| Formula | Case | Theory | Remark | Atom-averaged electrostatic potential of layer 2 minus that of layer 1 (counting from the bottom) [mV] | Atom-averaged electrostatic potential of layer 3 minus that of layer 2 (counting from the bottom) [mV] | Atom-averaged electrostatic potential of layer 4 minus that of layer 3 (counting from the bottom) [mV] | Atom-averaged electrostatic potential of layer 5 minus that of layer 4 (counting from the bottom) [mV] | Atom-averaged electrostatic potential of layer 6 minus that of layer 5 (counting from the bottom) [mV] |
|---|---|---|---|---|---|---|---|---|
| 6-layer stack of BN in Ab Bc Ca Ab Ca Bc stacking | sites lettered from the bottom, anions in capitals | optB86b-vdW | not checked against measurements | 163.1 | 147.4 | 140.1 | -141.1 | -163.3 |